Task: estimate the r²SCAN result for Mg₂HgZnS₄ (space group I4̄2m).
Answer: largest longitudinal e 0.36 C/m², largest longitudinal d 5.6 pC/N, largest shear d 10.1 pC/N, size of hydrostatic d 0.0 pC/N, largest longitudinal g 65.8 mV m/N and largest thickness coupling k2 1.5 %

Q: What does r2SCAN+rVV10 and r2SCAN give for SbAsP₂ (space group Cm)?
A: The largest longitudinal e is 0.67 C/m², the largest longitudinal d is 31.9 pC/N, the largest shear d is 58.6 pC/N, the size of hydrostatic d is 14.8 pC/N, the largest longitudinal g is 156 mV m/N and the largest thickness coupling k2 is 6.7 %.

Task: estimate the r2SCAN+rVV10 and r2SCAN result for Ge₈Te₇Se (space group R3m).
Answer: largest longitudinal e 2.67 C/m², largest longitudinal d 81.7 pC/N, largest shear d 159 pC/N, size of hydrostatic d 34.4 pC/N, largest longitudinal g 131 mV m/N and largest thickness coupling k2 19.1 %

Q: What does r2SCAN+rVV10 and r2SCAN give for Mg2HgSe3 (space group Cc)?
A: The largest longitudinal e is 0.32 C/m², the largest longitudinal d is 7.1 pC/N, the largest shear d is 12.2 pC/N, the size of hydrostatic d is 0.2 pC/N, the largest longitudinal g is 80.2 mV m/N and the largest thickness coupling k2 is 1.5 %.

Task: estimate the r2SCAN+rVV10 and r2SCAN result for BaAu₂GeSe₂S₂ (space group C2).
Answer: largest longitudinal e 0.18 C/m², largest longitudinal d 11.5 pC/N, largest shear d 16.2 pC/N, size of hydrostatic d 3.4 pC/N, largest longitudinal g 91.7 mV m/N and largest thickness coupling k2 0.7 %

Q: What does r2SCAN+rVV10 and r2SCAN give for BaAgAuSnSe4 (space group C2)?
A: The largest longitudinal e is 0.25 C/m², the largest longitudinal d is 14.2 pC/N, the largest shear d is 31.8 pC/N, the size of hydrostatic d is 1.2 pC/N, the largest longitudinal g is 120 mV m/N and the largest thickness coupling k2 is 1.3 %.

Task: estimate the r²SCAN result for Cu₆TaNbSe₈ (space group F4̄3m).
Answer: largest longitudinal e 0.13 C/m², largest longitudinal d 3.2 pC/N, largest shear d 5.6 pC/N, size of hydrostatic d 0.0 pC/N, largest longitudinal g 51.1 mV m/N and largest thickness coupling k2 0.4 %

Task: estimate the r²SCAN result for Cu₂CdSiTe₂S₂ (space group Fmm2).
Answer: largest longitudinal e 0.25 C/m², largest longitudinal d 4.4 pC/N, largest shear d 6.5 pC/N, size of hydrostatic d 1.6 pC/N, largest longitudinal g 45.2 mV m/N and largest thickness coupling k2 0.6 %

Q: What does r²SCAN give for CaTiTeO₆ (space group P312)?
A: The largest longitudinal e is 0.10 C/m², the largest longitudinal d is 1.2 pC/N, the largest shear d is 3.8 pC/N, the size of hydrostatic d is 0.0 pC/N, the largest longitudinal g is 8.2 mV m/N and the largest thickness coupling k2 is 0.0 %.

Task: estimate the r²SCAN result for RhNbO₄ (space group I4₁md).
Answer: largest longitudinal e 0.79 C/m², largest longitudinal d 5.2 pC/N, largest shear d 14.3 pC/N, size of hydrostatic d 1.6 pC/N, largest longitudinal g 14.1 mV m/N and largest thickness coupling k2 0.8 %

Task: estimate the r2SCAN+U and HSE06 result for ScCrV₂O₆ (space group P1).
Answer: largest longitudinal e 0.84 C/m², largest longitudinal d 4.4 pC/N, largest shear d 9.1 pC/N, size of hydrostatic d 0.9 pC/N, largest longitudinal g 34.7 mV m/N and largest thickness coupling k2 1.7 %

Task: estimate the r²SCAN result for Ta2Ru3Sn2 (space group R3m).
Answer: largest longitudinal e 1.24 C/m², largest longitudinal d 6.1 pC/N, largest shear d 11.6 pC/N, size of hydrostatic d 0.1 pC/N, largest longitudinal g 13.4 mV m/N and largest thickness coupling k2 1.0 %

Q: What does r2SCAN+rVV10 and r2SCAN give for ZrS₂ (space group P6₃mc)?
A: The largest longitudinal e is 0.03 C/m², the largest longitudinal d is 3.7 pC/N, the largest shear d is 9.9 pC/N, the size of hydrostatic d is 0.7 pC/N, the largest longitudinal g is 16.3 mV m/N and the largest thickness coupling k2 is 0.0 %.

Q: What does r2SCAN+rVV10 and r2SCAN give for BaCaMgAsP (space group Cmc2₁)?
A: The largest longitudinal e is 0.74 C/m², the largest longitudinal d is 21.8 pC/N, the largest shear d is 30.8 pC/N, the size of hydrostatic d is 7.7 pC/N, the largest longitudinal g is 121 mV m/N and the largest thickness coupling k2 is 6.2 %.

Task: estimate the r2SCAN+rVV10 and r2SCAN result for ZnGaAlTe₃Se (space group P1).
Answer: largest longitudinal e 0.10 C/m², largest longitudinal d 1.5 pC/N, largest shear d 3.0 pC/N, size of hydrostatic d 0.4 pC/N, largest longitudinal g 16.8 mV m/N and largest thickness coupling k2 0.1 %

Task: estimate the r2SCAN+rVV10 and HSE06 result for VP₂S₆ (space group P1).
Answer: largest longitudinal e 0.32 C/m², largest longitudinal d 7.9 pC/N, largest shear d 14.1 pC/N, size of hydrostatic d 3.1 pC/N, largest longitudinal g 49.1 mV m/N and largest thickness coupling k2 0.8 %

Task: estimate the r²SCAN result for SrCaNF (space group R3m).
Answer: largest longitudinal e 0.48 C/m², largest longitudinal d 16.7 pC/N, largest shear d 36.7 pC/N, size of hydrostatic d 0.3 pC/N, largest longitudinal g 107 mV m/N and largest thickness coupling k2 1.2 %

Q: What does r2SCAN+U and HSE06 give for SrV4O10 (space group Cm)?
A: The largest longitudinal e is 1.98 C/m², the largest longitudinal d is 16.5 pC/N, the largest shear d is 22.6 pC/N, the size of hydrostatic d is 4.4 pC/N, the largest longitudinal g is 48.3 mV m/N and the largest thickness coupling k2 is 6.6 %.

Q: What does r2SCAN+U and HSE06 give for wurtzite CoO?
A: The largest longitudinal e is 0.77 C/m², the largest longitudinal d is 7.7 pC/N, the largest shear d is 10.9 pC/N, the size of hydrostatic d is 0.0 pC/N, the largest longitudinal g is 95.6 mV m/N and the largest thickness coupling k2 is 3.7 %.

Q: What does r2SCAN+U and HSE06 give for LiFe₂F₆ (space group P4₂nm)?
A: The largest longitudinal e is 0.28 C/m², the largest longitudinal d is 2.3 pC/N, the largest shear d is 3.1 pC/N, the size of hydrostatic d is 2.0 pC/N, the largest longitudinal g is 34.9 mV m/N and the largest thickness coupling k2 is 0.9 %.

Q: What does r²SCAN give for Lu₅Y₃O₁₂ (space group I2₁2₁2₁)?
A: The largest longitudinal e is 0.02 C/m², the largest longitudinal d is 0.1 pC/N, the largest shear d is 0.3 pC/N, the size of hydrostatic d is 0.0 pC/N, the largest longitudinal g is 0.9 mV m/N and the largest thickness coupling k2 is 0.0 %.

Task: estimate the r2SCAN+U and HSE06 result for tetragonal PbVO₃.
Answer: largest longitudinal e 1.74 C/m², largest longitudinal d 38.9 pC/N, largest shear d 28.8 pC/N, size of hydrostatic d 35.6 pC/N, largest longitudinal g 248 mV m/N and largest thickness coupling k2 38.3 %

Q: What does r²SCAN give for melilite-type La₂Be₂GeO₇?
A: The largest longitudinal e is 0.20 C/m², the largest longitudinal d is 1.3 pC/N, the largest shear d is 2.5 pC/N, the size of hydrostatic d is 0.0 pC/N, the largest longitudinal g is 11.9 mV m/N and the largest thickness coupling k2 is 0.1 %.

Q: What does r2SCAN and HSE06 give for Ba₅Ru₂O₁₀ (space group C222₁)?
A: The largest longitudinal e is 0.07 C/m², the largest longitudinal d is 1.0 pC/N, the largest shear d is 2.9 pC/N, the size of hydrostatic d is 0.0 pC/N, the largest longitudinal g is 5.6 mV m/N and the largest thickness coupling k2 is 0.0 %.